ωB97M-V/SMD//B3LYP-D4 with 12 explicit outer waters plus a DLPNO-CCSD(T) correction found without them gives the uptake of one C4H6O5 molecule by [WO2(OH)2(H2O)2](aq) to produce [WO(C4H4O5)(OH)2](aq) with loss of 3 H2O (ligand, in any protonation state: L-malate) (remark: not checked against measurements, and ωB97M-V/SMD's mean absolute error on binding constants is 1.8 log units) a log10 of the equilibrium constant at 25 °C of 2.7. ωB97M-V/C-PCM//B3LYP-D4 with no outer waters predicts that the aqueous speciation reaction [MoO2(OH)2(H2O)] + C7H6O3 = [MoO2(C7H5O3)(OH)(H2O)] + H2O (ligand, in any protonation state: salicylate) (remark: not checked against measurements, and ωB97M-V/SMD's mean absolute error on binding constants is 8.1 log units) has a log10 of the equilibrium constant at 25 °C of 1.1.